CaLa2ZrO6 (space group R3) was studied in SG4 (remark: doubtful), where its m_h* (harmonic average over directions) equals 2.352 m_e.

Within MVS, Ba2CaPbTe4 (space group P2/m) is found to have a m_h* (harmonic average over directions) of 0.804 m_e.

Within r²SCAN, MgZnSn2As4 (space group I-4) is found to have a m_h* (harmonic average over directions) of 0.130 m_e, a highest phonon frequency at q = 0 for the cell used in the calculation of 305.4 cm⁻¹ and a ΔH_mix relative to ZnSnAs2 (I-42d) and MgSnAs2 (I-42d) of 7.649 meV/atom.

MgSc2GeO6 (space group R-3) was studied in AM05, where its m_h* (harmonic average over directions) equals 2.859 m_e.